DFT results

DD-PBE0 on HSE06 geometries run on α-quartz SiO2, S_O-O_i, +1 charge state, S = 1/2, symmetry close to C1 finished: total net spin on oxygen atoms = 0.28 electrons, total net spin on sulfur atoms = 0.71 electrons, total net spin on silicon atoms = 0.00 electrons
RPBE//rev-vdW-DF2 run on reaction SiH3N(CH3)2* → N(CH3)2* + SiH3* on Si-terminated C54-TiSi2(111) precovered with 1.7 C6H6 per nm², 1.82 nm² surface supercell (remark: the barrier may be too high, as the path starts above the reactants' lowest state) finished: intrinsic activation energy of the surface step, from the adsorbed reactant = 0.35 eV
HSE06 run on beta-Ga2O3, point defect Re_Ga, charge +3, spin 1/2, on the Ga site with 6 O at a mean 2.00 Å, about Cs symmetry, nucleus: Ga with 4 O at 1.81 to 1.94 Å, 3.53 Å from the atom with the most spin, mean of 2 alike (remark: the isotropic part lacks core polarization) finished: isotropic hf interaction constant a of ⁶⁹Ga = 9.34 MHz, Ga-69 dipolar hyperfine constant A_dip (A∥ = A_iso + 2A_dip) = 0.98 MHz
r2SCAN on r2SCAN+rVV10 geometries run on clean MgO(100) surface, intact adsorbed W(NtBu)2(NMe2)2, at a coverage of 0.57/nm² finished: change in the vacuum energy level from the adsorbate-free to the adsorbate-covered surface = -0.21 eV
rev-vdW-DF2//r2SCAN+rVV10 run on clean GaAs(111)A-2×2, neutral N atom on As's site, 1.66 nm² cell (remark: r2SCAN+rVV10 missed its lab check) finished: layer-6-to-layer-2 fourfold-site segregation energy, negative if favourable = 0.08 eV, segregation energy from layer 6 to a threefold site in layer 2, negative if favored = -0.05 eV, E_seg, 6th → 4th layer (negative if favorable) = 0.16 eV
optB88-vdW on rev-vdW-DF2 geometries run on clean W(110), ordered monolayer of the alkyne C20H38 (R-C≡CH → RCC* + ½ H2, R = octadecyl) (remark: not checked against measurements; a small difference, which magnifies errors) finished: reaction energy per additional molecule as coverage goes from 3.54 to 4.04 nm⁻² (negative if favourable) = -4.8 eV, reaction energy per additional molecule as coverage goes from 4.04 to 4.72 nm⁻² (negative if favourable) = -5.6 eV
rev-vdW-DF2 with HSE06 band edges run on B-Nb2O5 in C2/c, point defect Re_Nb, using elemental reference phases for the atomic chemical potentials (remark: not checked against measurements) finished: formation energy ΔEf with the Fermi level at the center of the bandgap = 3.13 eV, most stable charge state with the Fermi level at midgap = 2 e
PBEsol on HSE06 geometries run on monoclinic HfO2, S_O-W_Hf, charge +1, spin 1/2, on the O site with 4 Hf at a mean 2.20 Å, about C1 symmetry, nucleus: S with 1 W at 2.27 Å and 3 Hf at 2.44 to 2.50 Å, part of the defect, 2.27 Å from the atom with the most spin (remark: the isotropic part lacks core polarization) finished: isotropic ³³S hyperfine constant = -5.68 MHz, b(³³S) [A∥ = a + 2b] = 2.99 MHz
LAK on r2SCAN geometries run on non-crystalline In-Zn oxide of metal composition In:Zn = 1:5, Zn atom (bonded to 4 O at 1.95 to 2.03 Å), quenched, defect-free, sample ID 6 (remark: such values missed their lab check; a learned potential made the glass) finished: zinc-67 quadrupolar coupling C_Q = 14.0 MHz
r2SCAN on HSE06 geometries run on baddeleyite (ZrO2), vanadium substitutional on Zr, charge 0, spin 1/2, about C1 symmetry, nucleus: Zr with 7 O at 2.07 to 2.28 Å, 3.31 Å from the atom with the most spin (remark: hardly checked against measurements for such a metal; the isotropic part is numerically unsure by about 3 MHz; the isotropic part lacks core polarization; in a test radical the isotropic part was over 25% off the all-electron value) finished: isotropic hyperfine parameter a for zirconium-91 = -6.73 MHz
ωB97X-D3(BJ) run on gaseous Sc(allyl)3⁺, doublet, cation of: tris(allyl)scandium finished: Sc Hirshfeld charge = 0.50 e, least positive Hirshfeld charge on one allyl ligand = 0.03 e, most positive Hirshfeld charge on one allyl ligand = 0.42 e, net Hirshfeld spin population at the Sc site = 0.09, lowest Hirshfeld spin population on one allyl ligand = 0.01, highest Hirshfeld spin population on one allyl ligand = 0.89
PBEsol on HSE06 geometries run on α-Al2O3 in R-3c, Ca on Al's site next to N on O's site, charge +1, spin 1/2, about C1 symmetry, nucleus: Al with 6 O at 1.83 to 2.01 Å, 2.63 Å from the atom with the most spin (remark: this charge is never the stable one) finished: ²⁷Al quadrupolar coupling constant = 1.64 MHz, Voronoi spin population of the atom = 0.006 electrons
rev-vdW-DF2 run on hydroxylated rutile SnO2(110), with 4.7 terminal OH and 4.7 bridging OH per nm², ordered monolayer of the silanetriol C18H40O3Si (O-H* + R-Si(OH)3 → O-Si(OH)2R* + H2O, R = octadecyl), molecules packed at 4.66 per nm², 2 to a cell (remark: not checked against measurements; sensitive to the slab's thickness; the silanes aren't cross-linked) finished: monolayer formation energy per molecule from the uncoated substrate and the vapor (negative values favorable) = -1.64 eV, grafting energy per unit area from the vapour onto the ungrafted surface (negative = favourable) = -7.7 eV/nm²
r2SCAN+rVV10 run on non-crystalline GeSe2, reaction Ge-Se + HBr → Ge-Br + H-Se of one molecule with one Ge-Se bond, one site picked for a low-lying product, d(Ge–Se) = 2.44 Å, ∠Ge–Se–Ge = 94°, attacked Ge bound to 2 Se, leaving Se to 2 Ge (remark: barely checked against measurements; a learned potential made the glass; probably about 0.2 eV too low, to judge by coupled cluster on molecules; leaves out any barrier to the bond's final parting) finished: transition-state energy relative to the gas-phase molecule and pristine glass = 0.27 eV, Ea (from the molecule's lowest state next to the bond) = 0.37 eV
r2SCAN+rVV10 run on Si0.5Ge0.5(100) bearing OH at the Si end and H at the Ge end of each dimer, zigzagging along the dimer row, loss peak (mostly the Ge-H stretch of GeH bonded to three Si) in the infrared difference spectrum (after less before, reacting groups only, field normal to the surface, 20 cm-1 line width) of the step O-H* + MoO2Cl2 → O-MoO2Cl* + HCl, 1.2 nm² supercell (remark: one random arrangement of the alloy; the product may have lower forms) finished: harmonic normal-mode frequency = 2039 cm-1
PBEsol run on clean Mo(110), band of the rock of CH3 bonded to N (mixed with the wag of CH2 bonded to two Mo and N; 2 modes per cell) at the reacting site after the step NMe2* → MeN=CH2* + H* (earlier: NMe2 is adsorbed alone), 1.1 nm² supercell (remark: such values missed their lab check in r2SCAN+rVV10; the product may have lower forms) finished: mean harmonic wavenumber weighted by IR intensity = 1063 cm-1
r2SCAN+rVV10 run on 16-formula-unit rock-salt MgO supercell with 2 Zr_Mg and 2 V_Mg, most stable configuration found, cell and ions fully relaxed, C2/m symmetry (remark: not checked against measurements) finished: O character of the VBM = 0.96, CBM Zr fraction = 0.75, CBM O fraction = 0.23
r2SCAN on HSE06 geometries run on anatase (TiO2), point defect Cr_Ti, charge +1, spin 1/2, about Cs symmetry, nucleus: Cr with 6 O at 1.63 to 2.07 Å, part of the defect and with the most spin finished: Voronoi spin population of the atom = 1.103 electrons
rev-vdW-DF2 run on HCHO(ads) → HCO(ads) + H(ads) on Ir(111) at a PF3 precoverage of 2.9 nm⁻², 1.03 nm² surface supercell (remark: the saddle is mainly another motion than the bond's breaking) finished: length of the breaking C-H bond in the transition state = 1.15 Å, ν‡ (magnitude of the imaginary frequency, fixed slab) = 157 cm-1, net atomic Bader charges summed over the adsorbate in the transition state = -0.40 e, zero-point vibrational energy correction to the forward reaction barrier = -0.07 eV
r2SCAN with semicore states run on a-InGaZnO (In:Ga:Zn = 2:1:3), Zn atom (bonded to 5 O at 1.95 to 2.43 Å), quenched, defect-free, sample ID 7 (remark: such values missed their lab check; a learned potential made the glass) finished: zinc-67 quadrupolar coupling C_Q = -30.9 MHz
r2SCAN run on InSb (F-43m) with Ca on 3.12% of the In sites (4.5×10²⁰ cm⁻³), periodic array of neutral dopants, at the undoped r2SCAN+rVV10 lattice, site symmetry -43m (remark: not checked against measurements) finished: average distance from Ca to its nearest neighbors = 2.984 Å, displacement of the Ca atom from its ideal lattice site = 0.00 Å, mean nearest-neighbour distance at the substitution site in the pristine host = 2.824 Å
r2SCAN on r2SCAN+rVV10 geometries run on non-crystalline CaMgSi2O6, reaction Ca-O + H2 → Ca-H + H-O of one molecule with one Ca-O bond, at the bond with the lowest TS energy found (remark: barely checked against measurements; a learned potential made the glass; probably about 0.2 eV too low, to judge by coupled cluster on molecules; the search is unsure in glasses with a metal; the attacked bond doesn't fully break) finished: Ea (from the molecule's lowest state next to the bond) = 0.92 eV
PBEsol on r2SCAN geometries run on Nb2N in P-31m, Au impurity, rich limits from the elemental reference phases or the onset of spontaneous vacancy formation, neglecting secondary compound phases (remark: not checked against measurements; a lower, disordered structure isn't counted; this route is in doubt) finished: Nb-rich equilibrium activation enthalpy of interstitial diffusion, with its most stable site as the zero of energy = 4.41 eV, N-rich equilibrium activation enthalpy of interstitial diffusion, with its most stable site as the zero of energy = 6.02 eV
rev-vdW-DF2 run on AlH(hfac) adsorbed on Al/Cu-terminated θ-CuAl2(101), hfac: hexafluoroacetylacetonate finished: net charge of the adsorbed species by Bader analysis = -1.15 e, change in work function due to adsorption of one adsorbate per 1.88 nm² = 0.29 eV, upper end of the adsorbate's harmonic vibrational spectrum = 3102 cm-1